Computed values

an O dangling bond (backed by two Hf) near the interface of amorphous HfO2 on monolayer WSe2, 1.6 Å into the amorphous HfO2 from interface 1 by HSE06+D3(BJ) (remark: one site in one model; one charge is only metastable; this method missed its lab check) => transition level above valence band of monolayer WSe2 (0/-1) -0.89 eV